With DFT (r2SCAN), we obtain for KNa2RhH4 (I4/m) a net magnetic moment μ of 0.00 μB per atom. Calculations on Zn4Ga (P-3m1, no. 164) with DFT (r2SCAN) yield a net magnetic moment μ of 0.00 μB per atom. Calculations on Nb2In2C (P-3m1, no. 164) with DFT (r2SCAN) yield a net magnetic moment μ of 0.00 μB per atom. With DFT (r2SCAN), we obtain for YTi2Si (Cmcm, no. 63) a net magnetic moment μ of 0.09 μB per atom. Calculations on β-AgI (P63mc) with r2SCAN+rVV10 yield a net magnetic moment μ of 0.00 μB per atom. With DFT (r2SCAN), we obtain for ReRh2Ir (P4mm, no. 99) a net magnetic moment μ of 0.00 μB per atom. With r2SCAN+rVV10, we obtain for Sr2SnF6 (P-1) a net magnetic moment μ of 0.00 μB per atom. With r2SCAN+rVV10, we obtain for BaCuP (P6_3/mmc, no. 194) a net magnetic moment μ of 0.00 μB per atom. Calculations on Ti3Mo2Ga3 (P6_3/mcm, no. 193) with DFT (r2SCAN) yield a net magnetic moment μ of 0.00 μB per atom. With r2SCAN+rVV10, we obtain for SbO(PO4) (C2/c, no. 15) a net magnetic moment μ of 0.00 μB per atom. With r2SCAN+rVV10, we obtain for BaSn2N2 (P-3m1, no. 164) a net magnetic moment μ of 0.00 μB per atom. With r2SCAN+rVV10, we obtain for Li2MgZrO4 (P2/c) a net magnetic moment μ of 0.00 μB per atom. Calculations on HfPd2Au (I4/mmm, no. 139) with DFT (r2SCAN) yield a net magnetic moment μ of 0.00 μB per atom. Calculations on Sr7Ni5Ga2O20 (C2, no. 5) with r2SCAN+U yield a net magnetic moment μ of 0.00 μB per atom. Calculations on TlZnP3O9 (P-6c2, no. 188) with DFT (r2SCAN) yield a net magnetic moment μ of 0.00 μB per atom. Calculations on Lu2MgS4 (Fd-3m) with DFT (r2SCAN) yield a net magnetic moment μ of 0.00 μB per atom. With DFT-PBE, we obtain for PtGe2 (Pnnm, no. 58) a net magnetic moment μ of 0.00 μB per atom. Calculations on CsCuO (I4/mmm) with r2SCAN+rVV10 yield a net magnetic moment μ of 0.00 μB per atom. With DFT (r2SCAN), we obtain for MgGa2O4 (R3m, no. 160) a net magnetic moment μ of 0.00 μB per atom. Calculations on ordered Ba0.75Ca0.25Nd2PdO5 (Pnc2, no. 30) with DFT (r2SCAN) (remark: 4f moments left out) yield a net magnetic moment μ of 0.00 μB per atom. Calculations on LaPdCu4 (Cmmm, no. 65) with DFT (r2SCAN) yield a net magnetic moment μ of 0.00 μB per atom. Calculations on DyPt2Ge2 (P4/nmm) with DFT (r2SCAN) (remark: 4f moments left out) yield a net magnetic moment μ of 0.00 μB per atom. Calculations on In2HfI6 (P2_1/c, no. 14) with r2SCAN+rVV10 yield a net magnetic moment μ of 0.00 μB per atom. Calculations on YIr3B2 (P6/mmm, no. 191) with DFT-PBEsol yield a net magnetic moment μ of 0.00 μB per atom.